{"formula": "Ta5Nb5Mn2", "sg": "Pmm2", "case": "Pmm2 order with 52% unlike pairs", "xc": "OFR2", "remark": "doubtful: it includes the strain energy of another functional's geometry", "energy relative to the Pmmm order [meV/atom]": 6.032}
{"formula": "W2NiPt", "sg": "I4/mmm", "xc": "HSE06 hybrid DFT", "remark": "doubtful: it includes the strain energy of another functional's geometry", "energy relative to the Pmmm order [meV/atom]": 27.84}
{"formula": "ordered TaW0.25Mo0.75", "sg": "C2/m, No. 12", "xc": "r²SCAN-L", "remark": "doubtful: it includes the strain energy of another functional's geometry", "energy relative to the Pmmm order [meV/atom]": 0.122}
{"formula": "Cd3MgS3Se", "sg": "Pmm2, No. 25", "xc": "WC", "remark": "doubtful: it includes the strain energy of another functional's geometry", "energy relative to the Pmmm order [meV/atom]": -2.944}